DFT results

Crystal; Symmetry; Theory; Remark; Energy of mixing from PbSnS2 and PbSnSe2 in the Pmm2 structure [meV/atom]
Pb1 S1 Se1 Sn1; C2; DFT (r2SCAN); doubtful: the cell and its end members may not have kept one structure; 3.339